DFT results

Compound & Functional & Remark & Result \\
\hline
Ta(CH3)(ads) → Ta(CH2)(ads) + H(ads) on Si-terminated TaSi2(10-12) & rev-vdW-DF2 & this method missed its lab check; the barrier may be too low, as DFT didn't follow the whole path & energy barrier for the surface reaction from the adsorbed initial state 1.04 eV \\
AlHF* → AlF* + H* on Ru(0001) & rev-vdW-DF2 & this method missed its lab check & energy barrier for the surface reaction from the adsorbed initial state 0.04 eV \\
dissociation step *CC(O)CHCO → *CHC(C)O + *CO on the (211) facet of Rh & optB88-vdW//rev-vdW-DF2 & the same calculation in rev-vdW-DF2 missed its lab check & energy barrier for the surface reaction from the adsorbed initial state 0.55 eV \\
reaction TaCp(CO)4* → TaCp(CO)3* + CO* on Al-terminated Al3Ta(110) & rev-vdW-DF2 & this method missed its lab check & energy barrier for the surface reaction from the adsorbed initial state 0.27 eV; transition-state energy relative to the gas-phase reactant -0.58 eV \\
SiHN(CH3)2(ads) → SiN(CH3)2(ads) + H(ads) on Si-terminated NiSi2(111) & RPBE//rev-vdW-DF2 & - & energy barrier for the surface reaction from the adsorbed initial state 0.50 eV \\
the reaction Mo(NH2)F3* → Mo(NH2)F2* + F* on Mo/N-terminated β-Mo2N(001) & r2SCAN+rVV10//rev-vdW-DF2 & the same calculation in rev-vdW-DF2 missed its lab check; may include the slab's own magnetism; an earlier saddle may be higher & energy barrier for the surface reaction from the adsorbed initial state 1.16 eV \\
the reaction cyclo[C(CH2CH3)(O)CHCHCHCH]* → (EtCp)* + O* on Co(0001) & rev-vdW-DF2 & this method missed its lab check & energy barrier for the surface reaction from the adsorbed initial state 0.35 eV \\
MoH(CO)2* → Mo(CO)2* + H* on Mo(110) & r2SCAN+rVV10//rev-vdW-DF2 & the same calculation in rev-vdW-DF2 missed its lab check & energy barrier for the surface reaction from the adsorbed initial state 0.23 eV \\
decomposition of chemisorbed or physisorbed CH3N(CH3)CH2CN(CH2)CH3 to surface-bound CH3N(CH3)CH2CN(CH)CH3 and H on Al/Co-terminated CoAl(110) & RPBE//rev-vdW-DF2 & - & energy barrier for the surface reaction from the adsorbed initial state 0.42 eV \\
surface reaction CH3CH2CHC* → CH3CHCHC* + H* on the Al-terminated γ-TiAl(110) surface & RPBE//rev-vdW-DF2 & - & energy barrier for the surface reaction from the adsorbed initial state 1.10 eV \\
reaction cyclo[CH(SiH2)CHCHCHCH]* → (Cp)* + SiH2* on Sc/Si-terminated ScSi(010) (axes c < a < b) & optB88-vdW//rev-vdW-DF2 & the same calculation in rev-vdW-DF2 missed its lab check; the program warned about an electronic state & energy barrier for the surface reaction from the adsorbed initial state 0.28 eV \\
the reaction CH3I* → CH3* + I* on Ni/Si-terminated NiSi(111) & RPBE//rev-vdW-DF2 & - & energy barrier for the surface reaction from the adsorbed initial state 0.76 eV; transition-state energy relative to the gas-phase reactant 0.72 eV \\
NCHO* → NCO* + H* on Cu(111) & r2SCAN+rVV10//rev-vdW-DF2 & the same calculation in rev-vdW-DF2 missed its lab check & energy barrier for the surface reaction from the adsorbed initial state 1.06 eV \\
reaction HCHO* → CH2* + O* on Si-terminated ZrSi2(021) (axes c < a < b) & r2SCAN+rVV10//rev-vdW-DF2 & the same calculation in rev-vdW-DF2 missed its lab check & energy barrier for the surface reaction from the adsorbed initial state 0.71 eV; transition-state energy relative to the gas-phase reactant -1.34 eV \\
AlH3_ads → AlH2_ads + H_ads on aluminum-terminated theta-phase CuAl2(001) & optB88-vdW//rev-vdW-DF2 & the same calculation in rev-vdW-DF2 missed its lab check; the saddle is mainly another motion than the bond's breaking & energy barrier for the surface reaction from the adsorbed initial state 0.48 eV; transition-state energy relative to the gas-phase reactant -1.44 eV \\
formation of surface-bound Nb(N(CH3)2)3 and N(CH3)2 fragments from adsorbed Nb(N(CH3)2)4 on the (10-12) face of NbSi2 terminated by Si atoms & r2SCAN+rVV10//rev-vdW-DF2 & the same calculation in rev-vdW-DF2 missed its lab check & energy barrier for the surface reaction from the adsorbed initial state 0.35 eV \\